ordered SnS$_{1.5}$Se$_{0.5}$ [Cm], two-dimensional structure, thickness of 3 layers; r2SCAN+D3(BJ) (remark: doubtful); electron affinity 5.10 eV
NbW(010) surface [Cmmm], 15.9 Å thick; GGA-PBEsol (remark: doubtful: it includes the strain energy of another functional's geometry); surface energy 3.04 J/m2
rhombohedral LaAlO$_{3}$ [R$\bar{3}$c]; GGA-PBE; highest zone-centre vibration of the computed cell 727.1 cm⁻¹
orthorhombic MgSiN$_{2}$(010) surface, 16.2 Å thick; PET-OMat-S (machine-learned potential); surface energy 1.95 J/m2
MnPdGe [P-62m], Co substituting for Mn, 1 in 9; GGA-PBEsol; substitution energy 0.39 eV
ordered Mg$_{0.5}$Zn$_{0.5}$O [Pmc2$_{1}$]; GGA-PBEsol; volume 11.9 Å³/atom
ordered GaTe$_{0.5}$Se$_{0.25}$S$_{0.25}$ [Cm], two-dimensional structure, thickness of 2 layers; PBE+D3(BJ); cleavage energy 0.31 J/m2
PtPdSi$_{2}$(100) surface [Pmn2$_{1}$], 7.1 Å thick; GGA-PBEsol; work function 4.84 eV